Q: What does PBEsol give for the Ge3Nb4 (211) surface (I-43d, cubic)?
A: The E_surf is 2.06 J m⁻².

Task: estimate the HSE06 result for Ga4O8Sn (C2/m, monoclinic).
Answer: net magnetization 0.00 Bohr magnetons per atom

Task: estimate the r²SCAN+rVV10 result for Sr5Bi2Te2 (R-3m).
Answer: volumetric mass density 5.17 g/cm3, E_compound − E_competing phases 105 meV atom⁻¹ and cohesive energy of the solid 3.64 eV per atom

Task: estimate the r2SCAN result for the (331) surface of LiNiAl2 (Fm-3m) (no spin).
Answer: work function 3.62 eV

Q: What does r²SCAN+rVV10 give for GeLa3N (Cmcm, orthorhombic)?
A: The bulk elastic modulus is 63 GPa.

Task: estimate the r2SCAN result for Cs2H6LuRb (Amm2, orthorhombic).
Answer: volumetric mass density 4.15 g/cm3, E_compound − E_competing phases 107 meV atom⁻¹ and cohesive energy of the solid 2.37 eV per atom

Q: What does r2SCAN give for the C3CuTi4 (0001) surface (P6_3/mmc, hexagonal)?
A: The E_surf is 1.43 J m⁻².

Q: What does r2SCAN give for the (110) surface of BiScO4 (P2/c)?
A: The E_surf is 1.03 J m⁻².

In the lab, Ba2U2O7 (phase not stated) shows a formation enthalpy of -3740 kJ/mol (298.15 K, solution calorimetry).
Task: estimate the r2SCAN result for Ba2U2O7 (Fd-3m).
Answer: ΔH_f -3.48 eV per atom

Q: What does r2SCAN give for the In2Sc3Zr3 (01-12) surface (R-3m, rhombohedral)?
A: The E_surf is 1.45 J m⁻².

As measured, AlAs (F-43m) has a band gap of 2.17 eV (300 K).
Task: estimate the HSE06 result for AlAs (Pbam, orthorhombic).
Answer: calculated bandgap 2.30 eV

Q: What does r²SCAN+rVV10 give for the As3InO9 (01-12) surface (R-3m, rhombohedral)?
A: The E_surf is 1.20 J m⁻².

Q: What does HSE06 give for pyrochlore Y2Hf2O7 (Fd-3m)?
A: The calculated smallest direct band-gap energy E_g,dir is 4.80 eV, the volumetric mass density is 7.53 g/cm3 and the E_compound − E_competing phases is 38 meV atom⁻¹.

Task: estimate the r2SCAN result for Au5Ir3Te6 (Cmcm, orthorhombic).
Answer: volumetric mass density 11.70 g/cm3, E_compound − E_competing phases 142 meV atom⁻¹, cohesive energy of the solid 3.80 eV per atom and DOS at the Fermi level 0.42 per eV per atom

Q: What does PBEsol give for InPd2Ti2 (P4/mbm, tetragonal)?
A: The V/N is 16.6 A^3/atom.

Q: What does r²SCANh give for AuO28Ta3Y12 (P2, monoclinic)?
A: The calculated bandgap is 2.59 eV.

Task: estimate the r2SCAN result for C4Hf2Pb3Zr4 (P-6m2, hexagonal).
Answer: net magnetization 0.00 Bohr magnetons per atom

Q: What does r²SCAN+rVV10 give for Ca2Pd2Ge (Cmce)?
A: The bulk elastic modulus is 77 GPa.

Task: estimate the r2SCAN result for Ti2TaOs2Ag2 (I4/mmm).
Answer: V/N 16.3 A^3/atom

Q: What does r2SCAN give for KSr2Ni2Ir4Si4As2 (I4/mmm)?
A: The Wulff-averaged surface energy is 0.69 J m⁻², the area fraction of the dominant facet family in the Wulff shape is 60 %, the equilibrium morphology flatness is 3.33, the elongation of the Wulff shape is 1, the ECS sphericity is 0.72 and the 5 nm particle formation energy is -0.552 eV per atom.

Task: estimate the r²SCAN+U result for Mg2O6V2Zr (Pnma, orthorhombic).
Answer: calculated smallest direct band-gap energy E_g,dir 2.65 eV and calculated E_g (with SOC) 2.55 eV

Task: estimate the PBEsol result for As2Pd2Sr (I4/mmm, tetragonal).
Answer: modulus of elasticity in shear 38 GPa and E-modulus 99 GPa

Task: estimate the DD-r²SCANH result for alpha-AlLi5O4.
Answer: difference between the lowest direct and fundamental band gaps (E_dir − E_g) in DD-r2SCANH 0.02 eV

Q: What does r2SCAN give for the Al2LiPt (110) surface (Fm-3m, cubic)?
A: The work function is 3.73 eV.

Q: What does r2SCAN give for the CuGa2Mg (112) surface (Cmcm, orthorhombic)?
A: The work function is 4.24 eV.

Task: estimate the a search for surface states (r²SCAN+rVV10) result for In6As2Se5S (Pmm2) (face: (1 2 0)).
Answer: calculated total in-gap energy width of surface states 0.46 eV, calculated extension of filled surface states into the gap from the valence band edge 0.46 eV and calculated extension of empty surface states into the gap from the conduction band edge 0.00 eV

Task: estimate the vdW-DF-cx result for ordered W0.5Mo0.5Te2 (Pmmn, orthorhombic).
Answer: V/N 25.6 A^3/atom

Task: estimate the r2SCAN result for the Al2C (20-21) surface (P6_3/mmc, hexagonal).
Answer: E_surf 1.58 J m⁻²

Q: What does r2SCAN give for the (10-14) surface of Cs2NaYBr6 (R-3m)?
A: The E_surf is 0.17 J m⁻².

Q: What does r2SCAN give for the Cd3GeTe4 (100) surface (P-43m, cubic)?
A: The E_surf is 0.30 J m⁻².

Task: estimate the r²SCAN+U result for Ca10FeMo9O40 (I-4) (element: O).
Answer: surface oxygen vacancy formation energy 0.16 eV

Q: What does r2SCAN give for Co2FeRh9 (P-3m1, trigonal)?
A: The maximum atomic magnetic moment μ_max is 3.39 μ_B, the net magnetization is 0.87 T, the magnitude of the spin polarization at the Fermi level is 31 % and the energy by which FM order is favored over the best competing order is 50 meV per magnetic atom.